crystal, case, theory, remark, result
amorphous In-Ga-Zn oxide (In:Ga:Zn = 1:2:1), "Ga atom (bonded to 4 O; 3.11 Å from the defect) (the lower in coupling of 2 such) at interstitial H (charge -1; as H on metal; nearest metals In at 1.7 Å, Ga at 2.5 Å, Ga at 3.1 Å, Ga at 3.1 Å and In at 3.2 Å)", LAK on r2SCAN geometries, such values missed their lab check; a learned potential made the glass; usually not the lowest form at this charge, ⁷¹Ga quadrupolar coupling constant C_Q 14.0 MHz
amorphous InGaZnO4 generated with a cooling rate of 3 K/ps, "Ga atom (with a share of the trapped electrons; neighbours O at 1.90, 1.98 and 1.98 Å; nearest metal Zn at 2.42 Å; 1.75 Å from the defect) at an O vacancy with one H 2.2 Å away (charge -1; as H on metal; the missing O was bonded to 1 In, 1 Ga and 2 Zn; the metals nearest to the vacant site are Ga at 1.7 Å, Zn at 1.8 Å, Zn at 2.3 Å, In at 2.4 Å and Zn at 2.9 Å)", r2SCAN, "such values missed their lab check; a learned potential made the glass; metals trap two of the electrons, and in HSE06 such forms are almost never as stable as charge +1", ⁷¹Ga quadrupolar coupling constant C_Q -32.8 MHz; EFG asymmetry parameter η 0.88
amorphous Ga-Zn mixed oxide with a molar Ga-to-Zn ratio of 1:1, "Ga atom (bonded to 5 O; to 4 O without the defect; 2.43 Å from the defect) at an O vacancy holding two H (charge +2; as one H on metal and a hydroxyl; the missing O was bonded to 2 Ga and 1 Zn; nearest metals Ga at 1.5 Å, Zn at 2.4 Å, Ga at 2.5 Å, Zn at 3.1 Å and Zn at 3.3 Å)", r2SCAN, such values missed their lab check; a learned potential made the glass, ⁷¹Ga quadrupolar coupling constant C_Q -27.2 MHz; EFG asymmetry parameter η 0.11
amorphous Ga-Zn mixed oxide with a molar Ga-to-Zn ratio of 5:1, "Ga atom (bonded to 4 O; 2.92 Å from the defect) at interstitial H (charge -1; as H on metal; nearest metals Ga at 1.6 Å, Ga at 2.3 Å, Ga at 2.8 Å, Ga at 2.9 Å and Zn at 3.0 Å)", HSE06 on r2SCAN geometries, such values missed their lab check; a learned potential made the glass; usually not the lowest form at this charge, ⁷¹Ga quadrupolar coupling constant C_Q -12.0 MHz
amorphous In-Ga mixed oxide with a molar In-to-Ga ratio of 1:1, "Ga atom (bonded to 4 O; 2.81 Å from the defect) at an O vacancy (charge +2; the missing O was bonded to 3 In; nearest metals In at 2.7 Å, In at 2.7 Å, Ga at 2.8 Å, In at 2.9 Å and In at 3.2 Å)", LAK on r2SCAN geometries, such values missed their lab check; a learned potential made the glass, ⁷¹Ga quadrupolar coupling constant C_Q -16.7 MHz
amorphous Ga-Zn mixed oxide with a molar Ga-to-Zn ratio of 1:5, "Ga atom (neighbours O at 1.81, 1.86, 1.91, 2.07 and 2.15 Å; nearest metal Ga at 2.79 Å; 2.67 Å from the defect) at interstitial H (charge +1; as a hydroxyl; nearest metals Zn at 2.5 Å, Zn at 2.5 Å, Ga at 2.7 Å, Zn at 2.9 Å and Zn at 3.3 Å)", HSE06 on r2SCAN geometries, such values missed their lab check; a learned potential made the glass, ⁷¹Ga quadrupolar coupling constant C_Q 24.1 MHz; EFG asymmetry parameter η 0.30
amorphous In-Ga mixed oxide with a molar In-to-Ga ratio of 1:5, "Ga atom (bonded to 4 O; 3.43 Å from the defect) at an O vacancy (charge 0; the missing O was bonded to 3 Ga; nearest metals Ga at 1.7 Å, Ga at 2.2 Å, Ga at 2.2 Å, Ga at 3.4 Å and Ga at 3.5 Å)", HSE06 on r2SCAN geometries, "such values missed their lab check; a learned potential made the glass; includes a lasting rearrangement of the glass; the sign means little, as η is near 1", ⁷¹Ga quadrupolar coupling constant C_Q -14.1 MHz
Ga2O3 in the amorphous state, "Ga atom (bonded to 5 O; 3.74 Å from the defect) at an O vacancy (charge +2; the missing O was bonded to 4 Ga; nearest metals Ga at 2.1 Å, Ga at 2.2 Å, Ga at 2.3 Å, Ga at 2.5 Å and Ga at 3.4 Å)", LAK on r2SCAN geometries, such values missed their lab check; a learned potential made the glass, ⁷¹Ga quadrupolar coupling constant C_Q 16.2 MHz
amorphous In-Ga mixed oxide with a molar In-to-Ga ratio of 3:1, "Ga atom (bonded to 5 O at 1.87 to 2.07 Å), sample 5, generated by quenching, no defect introduced", LAK on r2SCAN geometries, such values missed their lab check; a learned potential made the glass, ⁷¹Ga quadrupolar coupling constant C_Q -24.9 MHz
"amorphous multicomponent oxide with In, Ga and Zn cations in a mole ratio of 2:3:1", "Ga atom (bonded to 5 O; 3.96 Å from the defect) at an O vacancy (charge 0; the missing O was bonded to 1 In and 2 Ga; nearest metals Ga at 1.6 Å, Ga at 1.6 Å, In at 2.3 Å, Ga at 3.5 Å and Ga at 3.8 Å)", r2SCAN, such values missed their lab check; a learned potential made the glass, ⁷¹Ga quadrupolar coupling constant C_Q -35.7 MHz; EFG asymmetry parameter η 0.48
amorphous In-Ga mixed oxide with a molar In-to-Ga ratio of 1:2, "Ga atom (bonded to 4 O; 3.23 Å from the defect) at interstitial H (charge -1; as a hydroxyl; nearest metals Ga at 2.4 Å, Ga at 2.5 Å, Ga at 2.5 Å, In at 2.9 Å and Ga at 3.2 Å)", LAK on r2SCAN geometries, "such values missed their lab check; a learned potential made the glass; metals trap two of the electrons, and in HSE06 such forms are almost never as stable as charge +1", ⁷¹Ga quadrupolar coupling constant C_Q -14.6 MHz
amorphous In-Ga-Zn oxide (In:Ga:Zn = 3:2:1), "Ga atom (bonded to 4 O; 3.77 Å from the defect) at an O vacancy (charge +2; the missing O was bonded to 1 In, 1 Ga and 1 Zn; nearest metals Ga at 2.1 Å, Zn at 2.1 Å, In at 2.2 Å, Ga at 3.1 Å and Ga at 3.3 Å)", LAK on r2SCAN geometries, such values missed their lab check; a learned potential made the glass, ⁷¹Ga quadrupolar coupling constant C_Q -18.0 MHz